Simulation summary

InGaAsSb (space group Pmm2) by LDA -> formation energy -0.16 eV per atom
CdAl7 (space group P4/mmm) by PET-OMat-S (machine-learned potential) -> formation energy 0.07 eV per atom
V3Ni2Si3 (space group Cmcm) by PBE -> formation energy -0.51 eV per atom
LaLuSc2O6 (space group Pm) by PBEsol -> formation energy -3.50 eV per atom
TaNb2P3 (space group C2) by r²SCAN+rVV10 (remark: doubtful: it includes the strain energy of another functional's geometry) -> formation energy -1.09 eV per atom
ScIn3O6 (space group R3) by PBE (remark: doubtful: it includes the strain energy of another functional's geometry) -> formation energy -1.98 eV per atom
Al3P2Sb (space group Imm2) by PBEsol (remark: doubtful: it includes the strain energy of another functional's geometry) -> formation energy -0.38 eV per atom
PtCu4Al5 (space group C2/m) by PET-OMat-S (machine-learned potential) -> formation energy -0.39 eV per atom
HfSi7C8 (space group P3m1) by PET-MAD-S 1.6 (machine-learned potential) -> formation energy -0.26 eV per atom
YScO3 (space group R-3c) by r2SCAN -> formation energy -3.80 eV per atom
LiNaO (space group I4/mmm) by PBE -> formation energy -1.34 eV per atom
Hf2SnSe6 (space group P-3m1) by r²SCAN+rVV10 -> formation energy -1.18 eV per atom
Ta3Cr3C4 (space group P3m1) by MACE-MPA-0 (machine-learned potential) -> formation energy -0.29 eV per atom
Mn3PdNi4 (space group Cmmm) by MACE-MPA-0 (machine-learned potential) -> formation energy -0.07 eV per atom
IrCo3Si4 (space group R3) by PBEsol (remark: doubtful: it includes the strain energy of another functional's geometry) -> formation energy -0.67 eV per atom
Ba2AuSbSe4 (space group Pmmm) by r2SCAN -> formation energy -1.05 eV per atom
CoNi2Ge6 (space group P-3m1) by TPSS (remark: doubtful: it includes the strain energy of another functional's geometry) -> formation energy -0.18 eV per atom
NbCr4C5 (space group R-3m) by PBEsol -> formation energy -0.02 eV per atom
CdAl2SnO6 (space group P-3m1) by revTPSS (remark: doubtful: it includes the strain energy of another functional's geometry) -> formation energy -2.06 eV per atom
ScGaO3 (space group R3c) by r²SCAN+D3(BJ)-ATM -> formation energy -2.96 eV per atom
In3GaAl2N6 (space group P3m1), P3m1 ordering, 12% unlike pairs by PBE (remark: doubtful: it includes the strain energy of another functional's geometry) -> formation energy -0.35 eV per atom
Tl6NI3 (space group Fm-3m) by PBEsol -> formation energy 0.05 eV per atom
ZnMn2Te3 (space group P-3m1) by PBE -> formation energy -0.14 eV per atom
AlGaPN (space group Pm) by PBE (remark: doubtful: it includes the strain energy of another functional's geometry) -> formation energy -0.55 eV per atom